Crystal & Case & Theory & Remark & Result \\
\hline
TiN(111), with a full layer of NH in the places of the next N & surface N atom (bonded to 2 H and 3 Ti; donating 2 H bonds to N; 0.2 Å above the adsorbate-free surface's top heavy atom) beside adsorbed atomic H, coverage 1.08 per nm² & r²SCAN on r²SCAN+rVV10 geometries & an idealized termination; the hole is probably overscreened in this small cell & final-state Bader charge of N, including the core-hole charge -1.40 e \\
pristine NiSi(010) in the Pnma setting with b as the smallest lattice parameter & N atom (bonded to 2 C and Zr) of intact adsorbed ZrCp(NMe2)3, θ = 0.44 nm⁻² & r²SCAN on r²SCAN+rVV10 geometries & the thin slab distorts; the surface is metastable, as it has a lower form; partly dissociated, with a bond stretched by over 18% & N Bader charge (ground state) -1.24 e; final-state Bader charge of N, including the core-hole charge -1.19 e; core-hole-induced increase in the adsorbate's Bader electron count (overestimates CT) 0.65 \\
clean Ru(0001) surface & N atom (bonded to 2 C and Ta, and to Ru of the surface; one of 2 alike) of intact adsorbed Ta(NtBu)(NEt2)3, θ = 0.63 nm⁻² & r²SCAN on r²SCAN+rVV10 geometries & - & N Bader charge (ground state) -1.15 e; final-state Bader charge of N, including the core-hole charge -1.16 e; core-hole-induced increase in the adsorbate's Bader electron count (overestimates CT) 0.69 \\
bare β-Si3N4 (0001) surface & surface N atom (bonded to 3 Si, and to Hf of the adsorbate; level with the adsorbate-free surface's top heavy atom) beside reacted HfCp(NMe2)3 (split into C11H22HfN3 (on N and Si) and H (on N)), θ = 0.67 nm⁻² & r²SCAN on r²SCAN+rVV10 geometries & the surface is metastable, as it has a lower form; other products may be lower & N Bader charge (ground state) -2.25 e; final-state Bader charge of N, including the core-hole charge -1.72 e \\
clean Ir(111) surface & N atom (in C6H18N3Ti; bonded to 2 C and Ti, and to Ir of the surface; one of 2 alike) of the adsorbed product of the step Ti(NMe2)4 → Ti(NMe2)3* + NMe2*, θ = 0.98 nm⁻² & r²SCAN on r²SCAN+rVV10 geometries & the product may have lower forms & N Bader charge (ground state) -1.17 e; final-state Bader charge of N, including the core-hole charge -1.17 e; core-hole-induced increase in the adsorbate's Bader electron count (overestimates CT) 0.73 \\